Simulation summary

MACE-MPA-0 (machine-learned potential) gives a (1 0 0)-oriented surface of SrFePdGe2 in I-4m2, tetragonal (6.4 Å thick) a specific surface energy of 1.02 J m-2.

DFT (PBE) predicts that a (1 0 1)-oriented surface of scheelite-type hafnium germanate (8.8 Å thick) (remark: doubtful: it includes the strain energy of another functional's geometry) has a specific surface energy of 1.50 J m-2.

PET-OMat-S (machine-learned potential) predicts that the (001) surface of LaNiBN in P4/nmm (7.4 Å film) has a specific surface energy of 0.73 J m-2.

EAM (force field) gives a (11-20)-oriented surface of CoPdNi in P3m1, trigonal (3.9 Å thick) a specific surface energy of 1.95 J m-2.

MACE-MPA-0 (machine-learned potential) predicts that a (0 1 0)-oriented surface of C54-titanium disilicide (8.3 Å thick) has a specific surface energy of 2.00 J m-2.

PBE+D3(BJ) gives a (11-20)-oriented surface of Al2NP in R3m, rhombohedral (3.4 Å thick) (remark: doubtful: it includes the strain energy of another functional's geometry) a specific surface energy of 0.73 J m-2.

PET-OMat-S (machine-learned potential) gives a (0 1 0)-oriented surface of ordered Hf0.5Ti0.5Ge in Amm2, orthorhombic (5.7 Å thick) a specific surface energy of 1.51 J m-2.

LAK predicts that a (0 1 0)-oriented surface of diniobium pentoxide (Nb2O5) in Pmmn, orthorhombic (19.3 Å thick) (remark: doubtful: it includes the strain energy of another functional's geometry) has a specific surface energy of 0.66 J m-2.

DFT (PBEsol) predicts that a (0 0 1)-oriented surface of RbBSe3 in P2_1/c, monoclinic (11.9 Å thick) has a specific surface energy of 0.34 J m-2.

DFT (PBE) gives a (0 0 1)-oriented surface of wolframite-type manganese(II) molybdate in P2/c, monoclinic (9.9 Å thick) (remark: not the ground state) a specific surface energy of 0.60 J m-2.

DFT (PBEsol) gives a (1 0 0)-oriented surface of lutetium nickel borocarbide (LuNi2B2C) in I4/mmm, tetragonal (6.9 Å thick) a specific surface energy of 2.56 J m-2.

DFT (r2SCAN) predicts that a (1 0 0)-oriented surface of Pb3Sn2SeTe4 in I4mm, tetragonal (4.5 Å thick) (remark: doubtful: it includes the strain energy of another functional's geometry) has a specific surface energy of 0.18 J m-2.

SCC-DFTB (tight binding) predicts that a (0 0 1)-oriented surface of metallic silver (Ag) in Fm-3m, cubic (12.4 Å thick) has a specific surface energy of 1.19 J m-2. Experimentally, Ag (Fm-3m) has a mean surface energy of 1.14 J/m² (crystal-vapour).

SevenNet-0 (machine-learned potential) gives a (0 0 1)-oriented surface of iron monoboride (FeB) in Pnma, orthorhombic (7.9 Å thick) a specific surface energy of 2.39 J m-2.

DFT (LDA) gives the (001) surface of Rb2CaH4 in I4/mmm (7.3 Å film) (remark: doubtful: it includes the strain energy of another functional's geometry) a specific surface energy of 0.28 J m-2.

DFT (PBEsol) gives a (1 0 0)-oriented surface of GdFe2Ge2 in I4/mmm, tetragonal (6.0 Å thick) a specific surface energy of 1.99 J m-2.

r²SCAN+D3(BJ) predicts that a (0 1 0)-oriented surface of Sn2Si3CGe4 in Cm, monoclinic (3.9 Å thick) (remark: doubtful: it includes the strain energy of another functional's geometry) has a specific surface energy of 0.79 J m-2.

DFT (PBEsol) predicts that a (1 1 0)-oriented surface of ordered Sc0.5In0.5N in P4/mmm, tetragonal (6.8 Å thick) has a specific surface energy of 1.06 J m-2.

revPBE predicts that a (0 0 1)-oriented surface of Ti2NbN3 in I4/mmm, tetragonal (12.9 Å thick) (remark: doubtful: it includes the strain energy of another functional's geometry) has a specific surface energy of 1.12 J m-2.

rev-vdW-DF2 predicts that the (110) surface of W in Im-3m (13.4 Å film) has a specific surface energy of 3.63 J m-2. In experiments on W (Im-3m), the mean surface energy is 2.8 J/m² (solid-vapor surface).

DFT (LDA) gives a (1 0 0)-oriented surface of TiMo in Cmmm, orthorhombic (6.3 Å thick) (remark: doubtful: it includes the strain energy of another functional's geometry) a specific surface energy of 2.91 J m-2.

PET-OMat-S (machine-learned potential) predicts that a (1 0 0)-oriented surface of TiCuAl4 in P4/nmm, tetragonal (8.0 Å thick) has a specific surface energy of 0.62 J m-2.

DFT (PBE) predicts that a (1 1 0)-oriented surface of lithium cobalt dioxide (LiCoO2) in P4/mmm, tetragonal (4.2 Å thick) has a specific surface energy of 0.35 J m-2.

rigid-ion Morse (force field) predicts that the (001) surface of MgZn2O3 in Immm (18.0 Å film) has a specific surface energy of 1.98 J m-2.